First-principles data

amorphous InGaZnO₄ quenched at 3 K/ps, O atom (bonded to 2 In and 2 Zn; 3.08 Å from the defect) at an O vacancy holding one H (charge -1; as H on metal; the missing O was bonded to 2 Ga and 2 Zn; nearest metals Zn at 1.3 Å, Zn at 1.6 Å, Ga at 2.3 Å, In at 2.8 Å and Ga at 3.2 Å) by r²SCAN (remark: not checked against measurements; a learned potential made the glass; it may ionize in a larger cell; metals trap two of the electrons, and in HSE06 such forms are almost never as stable as charge +1; without the cell's charged background, about 0.2 eV higher per unit of positive charge; with the core hole its sign may differ) → O 1s binding energy shift in the initial-state approximation, relative to the O mean in the pristine film 0.04 eV, defect-induced initial-state shift in the O 1s binding energy of the same atom -0.26 eV